compound  case  functional  remark  Bader charge of the reacting W atom at the transition state [e]  Bader charge of the reacting Mo atom at the transition state [e]  Bader charge of the reacting C atom at the transition state [e]
bare W(110)  reaction Mo(CO)6 → Mo(CO)5* + CO* at a full inhibitor layer of 1,2,4-triazole (bound by triazole → C2H3N3*; 2.7 per nm²), 1.48 nm² cell  r²SCAN+rVV10  an unconfirmed saddle  0.41  1.41  0.11